formula; symmetry; system; functional; remark; result
AlCMn3; Pm-3m; (110) surface plane, terminated by a half layer of Mn, with MnAlC beneath; r2SCAN; -; perpendicular relaxation of the outermost manganese atoms away from the slab's central plane -0.17 Å
AuCuSe4; P21/m; (10-1) surface plane, Se-terminated, with 2 Se beneath, from the bulk band edges; HSE06; -; E_vac − E_VBM 5.5 eV
MgSnO3; R3c; Mg on Sn's site; r2SCAN with HSE06 band edges; further charges may be stable; full width at half maximum of the emission band at 300 K for electron capture at charge -1 0.69 eV
klebelsbergite (H2O10SSb4); -; N dopant on an O site (N_{O}), site 4a at 0.12 0.49 0.59; r2SCAN with HSE06 band edges; further charges may be stable; "E(+1/0) - E_VBM 0.51 eV; E_CBM - E(+1/0) 4.14 eV; E(0/-1) - E_VBM 0.95 eV; E_CBM - E(0/-1) 3.70 eV"
alpha-PbO2-type GeO2; Pbcn; interstitial O; r2SCAN with HSE06 band edges; further charges may be stable; "number of unpaired electrons in the +1 charge state 1; number of unpaired electrons in the 0 charge state 0.00"
MoO4Sn; I41md; (100) surface plane, O-terminated, with SnMoO2 beneath; r2SCAN; -; half the trace of the surface stress tensor (tensile positive) 1.1 N/m
H4Rb2Zn; Pnma; Cu dopant on a Zn site (Cu_{Zn}); r2SCAN with HSE06 band edges; -; "E(+1/0) - E_VBM 2.52 eV; E_CBM - E(+1/0) 2.68 eV; E(0/-1) - E_VBM 2.77 eV; E_CBM - E(0/-1) 2.42 eV"
K3P; P63/mmc; (10-11) surface plane, K-terminated, with 2 K beneath, from the bulk band edges; r2SCAN+rVV10; -; E_vac − E_VBM 2.0 eV
GaO6Sc3; R-3; (10-11) surface plane, terminated by a half layer of Sc, with O and O beneath, from the bulk band edges; r2SCAN; -; electron affinity χ 1.1 eV
Li8Nb2O9; P-1; Li interstitial (Li_{i}), in the growth that favours it most; r2SCAN with HSE06 band edges; further charges may be stable; formation energy for E_F in the middle of the band gap -0.43 eV
Al2V4O9; C2/c; (001) surface, ending in V over 3 O, from the bulk band edges; r2SCAN+U; -; E_vac − E_VBM 4.0 eV
SmCuS2; P21/c; (010) surface, ending in Sm over S, from the bulk band edges; HSE06; 4f levels left out; E_vac − E_VBM 3.9 eV
CaHNaO4Si; P21; O interstitial (O_{i}); r2SCAN with HSE06 band edges; further charges may be stable; "E(+1/0) - E_VBM 1.21 eV; E_CBM - E(+1/0) 5.08 eV; E(0/-2) - E_VBM 2.99 eV; E_CBM - E(0/-2) 3.31 eV"
CdP2; I4122; O dopant on a P site (O_{P}); HSE06; further charges may be stable; "E(+1/-1) - E_VBM 1.33 eV; E_CBM - E(+1/-1) 0.04 eV"
B2CsNbO6; Pmn21; B vacancy (V_{B}); HSE06; -; "E(+3/+1) - E_VBM 1.11 eV; E_CBM - E(+3/+1) 3.71 eV; E(+1/-1) - E_VBM 2.14 eV; E_CBM - E(+1/-1) 2.68 eV; E(-1/-3) - E_VBM 3.35 eV; E_CBM - E(-1/-3) 1.47 eV"
chalcopyrite GeP2Zn; -; Ge and Zn on each other's sites, charge: 0; r2SCAN; -; defect formation energy E_form of a closely spaced antisite pair 1.06 eV
orthorhombic Sb2Se3; -; Sb vacancy (V_{Sb}), site 4c at 0.03 0.25 0.17, in the growth that favours it most; r2SCAN+rVV10 with HSE06 band edges; further charges may be stable; "formation energy at the VBM for charge state +1 0.35 eV; formation energy at the VBM for charge state 0 1.38 eV; formation energy at the VBM for charge state -1 1.63 eV; formation energy at the VBM for charge state -2 2.43 eV; formation energy at the VBM for charge state -3 2.51 eV"
alpha-BeI2; Ibam; Se on I's site; HSE06; -; "E(+1/0) - E_VBM 0.59 eV; E_CBM - E(+1/0) 4.19 eV; E(0/-1) - E_VBM 1.75 eV; E_CBM - E(0/-1) 3.03 eV"
Ba3O7Sc2; I4/mmm; (101) surface plane, terminated by a half layer of Ba, with O, Ba and O beneath; r2SCAN; -; half the trace of the surface stress tensor (tensile positive) 0.5 N/m
alpha-PbO2-type O2Sn; -; -; r2SCAN with HSE06 band edges; -; "p-type limit of E_F − E_V 0.97 eV; depth of the n-type pinning level below E_C -2.46 eV"
LaSi3N5; P212121; (001) surface, ending in N over LaSiN; r2SCAN; -; "occupied surface-state energy relative to the VBM 0.49 eV; unoccupied surface-state position below the conduction band edge 0.36 eV; half the trace of the surface stress tensor (tensile positive) 0.5 N/m"
B2 CoGa; -; dilute Cu solute; r2SCAN; "it replaces Co; with a chemical potential of -0.14 eV for the replaced atom"; enthalpy of dissolution of the solute from its elemental form 0.31 eV
Ca3O7Zr2; Cmcm; (110) surface plane, Ca-terminated, with ZrO4 beneath; r2SCAN; -; "occupied surface-state energy relative to the VBM 0.41 eV; unoccupied surface-state position below the conduction band edge 0.43 eV; half the trace of the surface stress tensor (tensile positive) 0.3 N/m"
rokühnite (FeCl2·2H2O); -; (110) surface plane, H-terminated, with ClO beneath, from the bulk band edges; r2SCAN+U+rVV10; -; electron affinity χ 2.6 eV
KTP-type O5PRbTi; -; Al dopant on a Ti site (Al_{Ti}), site 4a at 0.25 0.76 0.82; r2SCAN with HSE06 band edges; -; "E(+1/0) - E_VBM 0.96 eV; E_CBM - E(+1/0) 3.83 eV; E(0/-1) - E_VBM 1.34 eV; E_CBM - E(0/-1) 3.45 eV"
monoclinic ZrO2; P21/c; Co on Zr's site; r2SCAN with HSE06 band edges; -; "E(0/-1) - E_VBM 1.42 eV; E_CBM - E(0/-1) 3.79 eV; E(-1/-2) - E_VBM 2.40 eV; E_CBM - E(-1/-2) 2.80 eV; E(-2/-3) - E_VBM 5.13 eV; E_CBM - E(-2/-3) 0.08 eV"
α-Bi2Mo3O12; -; O vacancy (V_{O}), site 4e at 0.3 0.03 0.91; r2SCAN with HSE06 band edges; further charges may be stable; "number of unpaired electrons in the +2 charge state 0.00; number of unpaired electrons in the +1 charge state 1"
Nb4GaC3; P63/mmc; -; r2SCAN; -; volume 13 Å^3/atom
CaCuN; P42/mmc; H interstitial defect (H_{i}), in the growth that favours it most; r2SCAN with HSE06 band edges; -; formation energy for E_F in the middle of the band gap 1.09 eV
K4P2S6·4H2O; P21/c; (001) surface, ending in O (out of SO) over S (out of SO) and 2 H, from the bulk band edges; r2SCAN; -; E_vac − E_VBM 5.1 eV
Rb2N3; Fdd2; -; r2SCAN+rVV10; -; "interlayer distance in the bulk crystal 8.11 Å; shortest interlayer contact distance d_min 5.13 Å"
CaS4Y2; Pnma; N dopant on a S site (N_{S}), site 4c at 0.47 0.25 0.12; r2SCAN with HSE06 band edges; -; "number of unpaired electrons in the +2 charge state 1; number of unpaired electrons in the +1 charge state 0.00; number of unpaired electrons in the 0 charge state 1; number of unpaired electrons in the -1 charge state 0.00"